Computed values

tetragonal BaAu3Si [No. 107] / PET-OMat-S (machine-learned potential) / C44 25.29 GPa / isotropic Poisson ratio (VRH) 0.374 / isotropic aggregate V_P 2.963 km/s / polycrystalline transverse sound velocity 1.328 km/s / Debye temperature (elastic) 156.5 K
HgGa4P4Se [R3m], (11-20) surface, 5.8 Å film / HISS+SOC / calculated direct band gap 1.665 eV
trigonal HfNbWC3 (11-20) surface [No. 156], 9.5 Å thick film / vdW-DF2 / density of electronic states g(E) within roughly 0.2 eV on either side of the Fermi level 0.418 states/eV per atom
hexagonal BaRh2In [No. 194] / r²SCAN / density of electronic states g(E) within roughly 0.2 eV on either side of the Fermi level 0.712 states/eV per atom
hexagonal MnIr3 (11-20) surface [No. 187], 8.0 Å thick film / r²SCAN (remark: doubtful: it includes the strain energy of another functional's geometry) / specific surface energy 2.40 J/m^2
monoclinic La2Ni2Zn [No. 12] / OFR2 / average volume per atom 19.7 A^3/atom
RuCo2PtAl4, (11-20) film, about 8 Å thick ({110} on the underlying cubic axes) / GAM / workfunction 4.73 eV
tetragonal ordered In0.25Al0.75Sb [No. 121], In_Al⁰ defect (site 2 of 2), 32 atoms per supercell / r²SCAN / calculated largest E_g near the Fermi energy 1.212 eV / calculated E_LUMO − E_HOMO 1.212 eV
K2BaTa3O9 [P-3m1], neutral Ba interstitial, 30-atom cell / rVV10 / density of electronic states g(E) within roughly 0.4 eV on either side of the Fermi level 0.193 states/eV per atom
tetragonal CuInSn (101) surface [No. 131], 10.9 Å thick film / HSE12 / workfunction 4.23 eV
trigonal Hf2SnSSe5 [No. 156], Zr_Sn defect, substitution level 1/4 / r²SCAN+D3(BJ) / substitution energy E_sub -2.80 eV
hexagonal BaPd6Ge4 [No. 187], Zn_Ge defect (9-fold site), substitution level 1/12 / r²SCAN / density of electronic states g(E) within roughly 0.4 eV on either side of the Fermi level 0.385 states/eV per atom
monoclinic ordered SiS1.5Se0.5 [No. 8], O_S defect (site 1 of 3), O doping level: 6.67% / rVV10 / calculated largest E_g near the Fermi energy 2.222 eV / calculated E_LUMO − E_HOMO 2.222 eV
cubic Zr6PtIn [No. 200] / OFR2 / density of electronic states g(E) within roughly 0.4 eV on either side of the Fermi level 1.034 states/eV per atom
orthorhombic Ga5N2P2As (100) surface [No. 44], 5.5 Å thick film / GAM / electron affinity 4.44 eV
Mo2S3Se [R3m] / r²SCAN+D3(BJ) / a-axis lattice constant 3.203 Å / length of lattice vector c 74.83 Å